compound	system	method	remark	defect concentration nd that lowers κL by 10% at 300 K [per cm³]	defect concentration nd that lowers κL by 50% at 300 K [per cm³]
4H-silicon carbide	substitutional Li on the Si site, 4H polytype, quasi-cubic (k) Si site, neutral, 3 unpaired electrons, averaged over directions	HSE06 (partly with r2SCAN force constants) + T-matrix and Boltzmann transport	the same calculation in r2SCAN missed its lab check; leaves out scattering by the defect's spin or reorientation; the change in the bonds probably reaches beyond the atoms calculated; from a small supercell, whose images affect the defect strongly	3.9e+18	5.8e+19